Si$_{6}$CN$_{7}$ (space group P-3, No. 147), dopants far apart; r2SCAN+D3(BJ) (remark: doubtful); net spin moment of the cell 2 μB
HfZrSi$_{2}$O$_{8}$ (space group I-4, No. 82), Si-site In (site 1 of 2), 1 of 4 replaced; RPBE (remark: doubtful); net spin moment of the cell 0.004 μB; largest spin moment on one atom 0.001 μB
BaSrZrTiO$_{6}$ (space group Pmmm, No. 47); rSCAN (remark: doubtful: it includes the strain energy of another functional's geometry); formation energy -3.51 eV per atom
ScAl$_{5}$N$_{6}$ (space group R3, No. 146), N-site C (site 4 of 4), 1 of 12 replaced; vdW-DF2; net spin moment of the cell 1 μB; largest spin moment on one atom 0.478 μB
Ti3NbC2 (space group Imm2); WC; density of states within about 0.4 eV of the Fermi level 0.620 states/eV per atom
ZnSn$_{2}$O$_{5}$ (001) surface (space group Cmcm, No. 63), 15.4 Å thick film; PBE; ionization potential 6.48 eV
Hf$_{2}$N$_{2}$ClBr (space group R3m, No. 160), freestanding sheet, 2-layer-thick film; r2SCAN+rVV10 (remark: doubtful); ionization potential 6.39 eV
Zr$_{2}$InC MAX phase (11-20) surface (space group P6$_{3}$/mmc, No. 194), 8.3 Å thick film; r2SCAN+rVV10; work function 3.15 eV
Cu$_{7}$Zn (space group P2/m, No. 10), neutral Zn vacancy, 32-atom supercell; vdW-DF2; density of states within about 0.4 eV of the Fermi level 0.287 states/eV per atom
VF2 (space group P42/mnm); HSE06; largest spin moment on one atom 2.726 μB
wurtzite gallium(III) nitride (10-10) surface (space group P6$_{3}$mc, No. 186), 11.2 Å thick film; revPBE+D3(BJ) (remark: doubtful: it includes the strain energy of another functional's geometry); surface energy 2.21 J/m²
Cd$_{5}$S$_{3}$Se$_{2}$ (100) surface (space group I-4m2, No. 119), 8.4 Å thick film; PBEsol; calculated smallest direct gap 1.454 eV
SnSiO$_{4}$ (100) surface (space group I-4, No. 82), 7.9 Å thick film; MACE-MPA-0 (machine-learned potential); surface energy 0.39 J/m²
SrLa (11-20) surface (space group P-6m2, No. 187), 15.4 Å thick film; PBEsol; density of states within about 0.2 eV of the Fermi level 1.798 states/eV per atom
alpha-tin (311) surface (space group Fd-3m, No. 227), 10.0 Å slab, dangling bonds saturated with H; PET-MAD-S 1.6 (machine-learned potential); surface energy relative to the bulk and H2 molecules 0.710 J/m²
rubidium hexabromoantimonate(IV) (space group Fm-3m, No. 225), neutral Br self-interstitial, 36 atoms per supercell, pure elements as reference; PET-OMAD-S (machine-learned potential); formation energy 0.47 eV
H2NiO2 (space group P-3m1), N substituting for O, under +0.75% of biaxial strain in the (0001) plane, 16.7% N; rev-vdW-DF2; net spin moment of the cell 5 μB; largest spin moment on one atom 1.317 μB
chalcopyrite silver thiogallate (110) surface, 14.0 Å thick film; PBEsol; electron affinity 4.43 eV
Ga$_{5}$P$_{2}$As$_{3}$ (100) surface (space group Imm2, No. 44), 3.9 Å thick film; HSE06@PBE; electron affinity 3.38 eV
GeCrTe$_{3}$, freestanding sheet; PBEsol; largest spin moment on one atom 3.356 μB
Mg$_{4}$ZnO$_{5}$ (100) surface (space group C2/m, No. 12), 8.6 Å thick film; r2SCAN; electron affinity 4.00 eV
Ag4Cu4Zn3Cd (space group Pmm2); PBEsol; mean distance from Zn to its 16 nearest neighbours 3.022 Å
Hg$_{2}$PBr (space group R3m, No. 160); PBEsol; calculated band gap 0.00 eV
D022 zirconium trialuminide (100) surface, 7.9 Å thick film; EAM (force field); surface energy 1.03 J/m²